Computed values

Within GGA-PBEsol, ordered Sn0.25Ge0.25Si0.5O2 (P1, No. 1) (+2.4% biaxial strain in the (001) plane, other dimensions held) is found to have a mean distance to the nearest neighbour of 1.683 Å, a shortest distance from O to its first shell of neighbours of 1.618 Å and a longest distance from O to its first shell of neighbours of 1.961 Å.
Fe7Co4Ni3 (P4/mmm, No. 123) (-2.25% uniaxial strain along [001]) was studied in GGA-PBE, where its magnetic moment equals 1.97 μB/atom.
Within r²SCAN, Pb2TiSnO6 (P4/mmm) is found to have a density of 8.697 g/cm³, a mean distance to the nearest neighbour of 2.140 Å, a lattice constant a of 4.021 Å, a lattice constant c of 7.994 Å and a mean distance from the Pb site to its 12 nearest neighbours of 2.838 Å.
Within MACE-MPA-0 (machine-learned potential), Cd4Hg2SeTe5 (P3m1, No. 156) (-1.2% biaxial strain in the (0001) plane) is found to have a volume of 35.2 Å³/atom.
Within GGA-PBE, Zr4WC5 (R-3m, No. 166) is found to have a volume of 12.4 Å³/atom.
ordered CdS0.25Se0.25Te0.5 (Pm, No. 6) was studied in GGA-PBEsol, where its formation energy equals -0.46 eV/atom.
Within PET-OMAD-S (machine-learned potential), ordered In0.5Ga0.5P0.5Sb0.5 (Ima2, No. 46) is found to have a volume of 26.8 Å³/atom.
Within TPSS, titanium diselenide (TiSe2) (P-3m1, No. 164) (on the lattice of SnSe2) is found to have a mean Fermi velocity of 2.006 10⁵ m/s.